DFT results

crystal & symmetry & system & functional & result \\
\hline
MoCoNi$_{2}$ & Cmcm & (001) surface plane, d$_{slab}$ = 6.2 Å & r2SCAN+rVV10 & average DOS within approximately ±0.2 eV of the Fermi level 0.793 states/eV per atom \\
K2NiF4-type Ca2SiO4 & I4/mmm & Sr substituting for Ca, 1 in 10 & r2SCAN & theoretical width of the largest electronic gap close to E$_{F}$ 4.896 eV; theoretical E$_{LUMO}$ − E$_{HOMO}$ 4.896 eV \\